Simulation summary

Task: estimate the harmonic transition-state theory on rev-vdW-DF2 result for the elementary step CFO* + * → CF* + O* on Rh(100) (remark: this method missed its lab check on barriers).
Answer: log10 of the forward rate constant in s⁻¹ at 200 °C 1.8, log10 of the forward rate constant in s⁻¹ at 300 °C 3.8, log10 of the forward rate constant in s⁻¹ at 400 °C 5.2 and log10 of the reverse rate constant in s⁻¹ at 300 °C, per site at unit coverages 2.1

Q: What does harmonic transition-state theory on RPBE//rev-vdW-DF2 give for dissociation of adsorbed Mo(cyclo[CCHCHCHCH])(CO)2(NO) into Mo(CO)2(NO)* and cyclo[CCHCHCHCH]* on Mo(110) (remark: a ligand is bound by another atom than usual; an adsorbate's ring lies on the surface, and has nearly left its metal; the barrier may be far too high, as the path may not begin at the reactant's lowest pose)?
A: The log10 of the forward rate constant in s⁻¹ at 200 °C is 1.0, the log10 of the forward rate constant in s⁻¹ at 300 °C is 3.1 and the log10 of the forward rate constant in s⁻¹ at 400 °C is 4.6.

Task: estimate the harmonic transition-state theory on rev-vdW-DF2 result for the reaction Ir(CH2CH)(acac)* → Ir(acac)* + CH2CH* on Ir(100) (acac: acetylacetonate) (remark: this method missed its lab check on barriers).
Answer: log10 of the forward rate constant in s⁻¹ at 200 °C 7.0, log10 of the forward rate constant in s⁻¹ at 300 °C 8.3, log10 of the forward rate constant in s⁻¹ at 400 °C 9.2 and log10 of the reverse rate constant in s⁻¹ at 300 °C, per site at unit coverages 4.9

Q: What does harmonic transition-state theory on rev-vdW-DF2 give for the loss of one H atom from adsorbed NH3 to the Ru(0001) surface, leaving NH2* and H*, at a chlorine precoverage of 6.9 atoms per nm² (in-plane cell area 1.02 nm²) (remark: this method missed its lab check on clean surfaces' barriers)?
A: The log10 of the forward rate constant in s⁻¹ at 200 °C is -2.4, the log10 of the forward rate constant in s⁻¹ at 300 °C is 0.4, the log10 of the forward rate constant in s⁻¹ at 400 °C is 2.5, the log10 of the reverse rate constant in s⁻¹ at 300 °C, per site at unit coverages is 6.0 and the log₁₀ of the reaction probability per gas-surface collision at 300 °C, without blocking by the layer is -6.8.